CuNb₇Zr₂ in R3̄m, rhombohedral / r2SCAN / formation energy: 0.05 eV/atom
B₂Cr₂Fe₂Mn in Amm2, orthorhombic / r2SCAN / formation energy: -0.20 eV/atom
BCrFe in Ima2, orthorhombic / PBE / formation energy: -0.35 eV/atom
MnPdAs in P-62m / PBE / formation energy: -0.22 eV/atom
O₆P₂Sr in Fdd2, orthorhombic / r2SCAN / formation energy: -2.71 eV/atom; vs experiment: O6P2Sr (phase not stated): formation enthalpy = -587.5 kcal/mol (derived from vapour pressure data, Knudsen effusion)
fresnoite-type Ba₂Ge₂O₈Ti in P4bm, tetragonal / r2SCAN+rVV10 / formation energy: -2.74 eV/atom
LiNaO₄Y₂ in Pmma, orthorhombic / r2SCAN / formation energy: -3.09 eV/atom
C₂TeU in C2/m, monoclinic / r2SCAN / formation energy: -0.49 eV/atom
F₆Pb₂Zn in Cmce, orthorhombic / r2SCAN+rVV10 / formation energy: -2.62 eV/atom
F₆Fe₂Mg in Cmmm, orthorhombic / r2SCAN+U / formation energy: -2.96 eV/atom
CoH₅Hf₂ in I4cm, tetragonal / r2SCAN / formation energy: -0.38 eV/atom
B₂GeSe₆Sr in P1, triclinic / HSEsol / formation energy: -0.66 eV/atom
Cs₂Pt in Pnma, orthorhombic / r2SCAN / formation energy: -0.12 eV/atom
Be₁₄Cu₃Y₂ in R3m, rhombohedral / PBE / formation energy: -0.15 eV/atom
Br₆K₂W in I4/m, tetragonal / r2SCAN+rVV10 / formation energy: -1.22 eV/atom; vs experiment: Br6K2W (phase not stated): formation enthalpy = -1085 kJ/mol (single crystal, 298 K)
CuGdOSe in P4/nmm, tetragonal / r2SCAN / formation energy: -2.15 eV/atom